Q: What does HSE06-D3(BJ)//r²SCAN+rVV10 give for the reaction SiH3Cl(g) → SiH2Cl* + H* (dissociative adsorption) at the two atoms of one dimer (bare Ge and bare Ge) on otherwise Cl-covered Ge(001)-2×1 (2.56 nm² cell) (remark: not checked against measurements)?
A: The reactant adsorption energy (negative if bound) is -0.71 eV and the energy of the product relative to the separated reactants is -1.89 eV.

Task: estimate the PBEsol ΔSCF on HSE06 geometries result for a Si atom (bonded to 2 O at 1.61 to 1.62 Å and 2 Si at 2.30 to 2.33 Å; bonded to the added O; 1.1 Å into the Si from the interface) at interstitial O (charge 0; 0.7 Å into the Si from the interface) in a stack of SiO2 film on the Si(110) substrate (remark: atoms' shifts narrowly missed their lab check; one small model of the interface; the frozen core made Si's shifts 12% too large in test molecules).
Answer: defect-induced shift in the Si 2p binding energy of the same atom 0.42 eV, initial-state contribution to the Si 2p core-level shift relative to the same atom without the defect 0.07 eV and final-state relaxation contribution to the Si 2p BE shift vs. the same atom with no defect 0.35 eV

Q: What does HSE give for Fe on Ga's site next to interstitial H in wurtzite GaN (space group P63mc) (net spin 5 μB at charge +1 and 4 μB at charge 0, in a metastable form at charge +1) (remark: the carrier changes its orbital on the way; one vibration describes it poorly; from an extrapolated curve; such barriers missed their lab check, and real ones can be far lower)?
A: The classical thermal barrier for electron capture from the 1D configuration-coordinate model, starting charge state +1 is 0.28 eV.

Task: estimate the DD-PBE0 on HSE06 geometries result for the yttrium-tantalum pair (Y_Zr–Ta_Hf) in ordered Hf0.5Zr0.5O2 (space group Pc) (polar orthorhombic phase, Hf and Zr in alternate (001) planes, charge +1, spin 1/2, about C1 symmetry, nucleus: Ta with 7 O at 1.92 to 2.26 Å, part of the defect, 4.84 Å from the atom with the most spin) (remark: transition-metal guests' couplings missed their lab check; a lower, rearranged state exists; the isotropic part lacks core polarization).
Answer: ¹⁸¹Ta anisotropic hyperfine parameter b (A∥ = a + 2b) 0.17 MHz

Q: What does rev-vdW-DF2//r²SCAN+rVV10 give for the reaction O-H* + Si2Cl6 → O-Si(SiCl3)Cl2* + HCl (first ligand exchange; SiCl3 = trichlorosilyl) on hydroxylated monoclinic ZrO2 (-111) with terminal OH, bridging OH and H2O densities of 2.3, 2.3 and 2.3 nm⁻² respectively (1.33 nm² cell) (remark: r2SCAN+rVV10 missed its lab check on barriers; a higher saddle may lie on the way; other bonds change too; the saddle covers only a later part of the step)?
A: The forward energy barrier from the beginning of the minimum-energy path is 0.28 eV, the relative energy of the TS (separated reactants = 0) is -1.07 eV and the overall barrier height including desorption, max(Ej − Ei) over all states i and later states j is 0.72 eV.

Task: estimate the rev-vdW-DF2 result for an ordered monolayer of the thiol C18H38S (R-SH → RS* + ½ H2, R = octadecyl) on unpassivated (001) face of β-Mo2N (5.54 molecules per nm², 1 per cell) (remark: this kind of calculation missed its lab check; r2SCAN+rVV10's magnetism here may be an artefact; such tilts were far too large).
Answer: tilt angle of the tails relative to the surface normal 22 °

Q: What does rev-vdW-DF2 give for (CH3)2NNH2 adsorbed on O-precovered Mo(110) with 10.7 O atoms per nm² (1.12 nm² cell) (remark: the layer rearranges into a higher form than its reference, and a lower one may exist; the layer has a lower arrangement that the search missed)?
A: The Bader charge on the adsorbate (net) is 0.21 e, the adsorption-induced work function shift Δφ is -1.42 eV and the harmonic ν_max of the adsorbate is 3321 cm^-1.

Q: What does RPBE on rescaled r²SCAN geometries give for a free-standing 0.74 nm thick (010) film of Ni2Si (space group Pnma) (4 atomic layers, 300 K, current along [001]) (remark: not checked against measurements)?
A: The ballistic Landauer conductance per width is 6.86 G₀/nm, the Sharvin conductance per unit cross section GSh/A is 0.704 ×10¹⁵ S/m², the Sharvin conductance per unit area relative to the bulk value is 1.20 and the relative conductivity σ/σ_bulk (constant-τ approximation, same τ for both) is 0.785.

Task: estimate the HSE result for mercury replacing germanium in rutile GeO2 (charge 0, spin 1, about D2h symmetry, nucleus: Ge with 6 O at 1.87 to 1.89 Å, 3.47 Å from the atom with the most spin, mean of 4 alike) (remark: the isotropic part lacks core polarization).
Answer: ⁷³Ge isotropic HF parameter a 1.85 MHz and ⁷³Ge axial hyperfine parameter b (defined by A∥ = a + 2b) -0.09 MHz

Q: What does r²SCAN give for the hydrogen-magnesium pair (H_i–Mg_Al) in rhombohedral LaAlO3 (space group R-3c) (charge 0)?
A: The Bader charge of one La atom 2.8 Å from the defect center is 2.13 e, the Bader charge of one La atom 2.9 Å from the defect center is 2.13 e, the Bader charge of one Al atom 3.2 Å from the defect center is 2.52 e, the Bader charge of one La atom 3.2 Å from the defect center is 2.16 e, the Bader charge of one O atom 3.3 Å from the defect center is -1.56 e and the Bader charge of one O atom 3.6 Å from the defect center is -1.56 e.

Task: estimate the BEEF-vdW on rev-vdW-DF2 geometries result for an ordered monolayer of the phosphonic acid C12H24F3O3P (R-PO(OH)2 → RPO3H* + ½ H2, R = 12,12,12-trifluorododecyl) on adsorbate-free Pt(111) surface (3.75 molecules per nm², 1 per cell) (remark: this kind of calculation missed its lab check; such changes were mostly too negative).
Answer: coating-induced work function change -0.66 eV

Task: estimate the r²SCAN+rVV10 result for HF-covered tetragonal SrTiO3(001), TiO2-terminated, at 2.5 HF per nm², starting from the bare surface (1.21 nm² cell) (remark: a rebuilt layer, which a real surface needn't reach).
Answer: average Bader charge on added F atoms bonded to 2 Sr and 2 Ti -0.81 e, avg. F–Sr bond length, added F coordinated by 2 Sr and 2 Ti atoms 2.536 Å and mean Ti–F bond length for added F bonded to 2 Sr and 2 Ti 2.156 Å

Q: What does HSE give for the titanium-fluorine pair (Ti_Hf–F_O) in monoclinic HfO2 (charge -1, spin 1, on the O site with 3 Hf at a mean 2.08 Å, about C1 symmetry, nucleus: Hf with 7 O at 2.06 to 2.25 Å, 4.0 Å from the atom with the most spin) (remark: hardly checked against measurements for such a metal; the isotropic part lacks core polarization)?
A: The principal component of A(¹⁷⁷Hf) with the smallest absolute value is 2.29 MHz, the intermediate-magnitude principal value of the ¹⁷⁷Hf hyperfine tensor is 2.35 MHz and the largest-magnitude principal value of the ¹⁷⁷Hf hyperfine tensor is 2.94 MHz.

Q: What does r²SCAN with HSE06 band edges give for arsenic replacing aluminum in ordered Ga0.75Al0.25P (space group P-43m) (an ordered alloy)?
A: The E_ZPL (hole capture, initial charge 0) is 1.31 eV, the Franck–Condon relaxation energy on hole trapping by the 0 charge state is 0.14 eV, the average phonon energy ⟨ħω⟩ for hole trapping at a defect of charge 0 is 35 meV, the lower limit on the Huang–Rhys factor for hole capture by a center of charge 0 is 3.9, the classical barrier for nonradiative hole capture in charge state 0 is 2.51 eV and the 300 K emission peak width (FWHM) for capture of a VBM hole by the 0 charge state is 0.21 eV.

Q: What does LC-ωPBE-D3(BJ)/SMD//B3LYP-D4 give for Ge-Ge bond cleavage by F⁻ in the germanium cluster model Ge(OH)F2-GeH3 in water (3 further explicit waters, etchant at 1 mol/L, associative path) (remark: this method missed its lab check; B3LYP-D4 and ωB97M-V disagree, so the saddle may be misplaced; ωB97M-V's barriers for Ge and SiGe are far above those from measured etch rates)?
A: The maximum Gibbs energy rise from the reactants or any minimum to a later transition state at 25 °C is 161.1 kJ mol⁻¹ and the lg(k/s⁻¹) per bond from Eyring theory at 25 °C and c(etchant) = 1 mol/L is -15.4.

Q: What does r²SCAN+rVV10 give for wurtzite AlN with In on 16.7% of the cation sites and La on 16.7% of the cation sites (stress-free, one quasi-random Al32In8La8N48 cell) (remark: not checked against measurements)?
A: The unit-cell parameter a is 3.312 Å and the cell length c is 5.303 Å.

Q: What does rev-vdW-DF2 give for an otherwise bare TaC(100) slab with adsorbed acetic acid (coverage 0.78 per nm², intact) (remark: the same calculation in r2SCAN+rVV10 missed its lab check)?
A: The adsorption energy, negative when adsorption is favourable is -1.12 eV.

Q: What does RPBE on rescaled r²SCAN geometries give for phosphorus in an interstitial position in VSi2 (space group P6222) (most stable site, P next to 4 Si and 4 V, P taken from PH3 with release of H2) (remark: not checked against measurements)?
A: The E_sol (no ZPE) is 4.02 eV and the heat of solution with the ZPE correction calculated in r2SCAN is 3.87 eV.

Task: estimate the r²SCAN result for an O atom (bonded to 1 In, 1 Ga and 2 Zn; 3.45 Å from the defect) at an O vacancy with one H 2.3 Å away (charge -1; as H on metal; the missing O was bonded to 3 In and 1 Ga; the metals nearest to the vacant site are Ga at 1.8 Å, In at 2.1 Å, In at 2.3 Å, In at 2.7 Å and Zn at 3.0 Å) in amorphous In-Ga-Zn-O (In:Ga:Zn = 3:1:2) (remark: not checked against measurements; a learned potential made the glass; the structure isn't a minimum in HSE06; it may ionize in a larger cell; metals trap two of the electrons, and in HSE06 such forms are almost never as stable as charge +1; without the cell's charged background, about 0.2 eV higher per unit of positive charge; with the core hole its sign may differ).
Answer: initial-state oxygen 1s core-electron binding energy minus its mean value in the film without defects -0.41 eV and initial-state ΔBE(O 1s) vs. the same atom without the defect -0.21 eV

Task: estimate the r²SCAN result for an In atom (bonded to 6 O at 2.07 to 2.33 Å) in amorphous In-Ga-Zn oxide (In:Ga:Zn = 1:4:1) (defect-free, quenched sample 7) (remark: such values missed their lab check, which had only other elements; a learned potential made the glass).
Answer: ¹¹⁵In NMR quadrupolar coupling parameter C_Q 108 MHz and EFG asymmetry parameter η 0.31

Q: What does PBEsol on rescaled r²SCAN geometries give for a freestanding 0.62 nm (110) film of Al2Sc (space group Fd-3m) (5 atomic layers, both faces Al-terminated) (remark: functionals differ widely on its moments)?
A: The maximum atomic magnetic moment is 0.00 μ_B.

Q: What does r²SCAN give for a Ga atom (bonded to 5 O at 1.87 to 2.20 Å) in In-Ga-O in the amorphous phase (In:Ga at. ratio 1:5) (defect-free, quenched sample 8) (remark: such values missed their lab check; a learned potential made the glass)?
A: The ⁷¹Ga C_Q is -13.9 MHz and the EFG asymmetry parameter η is 0.35.

Q: What does GGA-PBEsol give for the band of the skeletal bend at N bonded to two C and Hf (mixed with the skeletal bend at Hf bonded to three N and Si; torsion of CH3 bonded to N; 2 modes per cell) at the reacting site after the step Si-H* + Hf(NMe2)4 → Si-Hf(NMe2)3* + HNMe2 on hydrogen-terminated Si-face 4H-SiC(0001) surface (one H on each surface Si) (1.0 nm² cell) (remark: not checked against measurements; the product may have lower forms; less sure, as it couples to atoms that were held; rough, from few k-points)?
A: The integrated IR absorption intensity per cell, summed over both in-plane polarisations is 28 km/mol.

Task: estimate the HSE06-D3(BJ)//r²SCAN+rVV10 result for the reaction Sc* + 3 F* + 3 SiBr4(g) → Sc vacancy + ScBr3(g) + 3 SiFBr3(g) at a top Sc atom (originally bonded to 6 F) on ScF3(100) at its sixfold site (1.62 nm² cell) (remark: r2SCAN+rVV10 missed its lab check on which materials etch; includes a rearrangement of the surface; the vacancy's form may be peculiar to r2SCAN+rVV10).
Answer: energy change of the overall reaction per etched atom 3.95 eV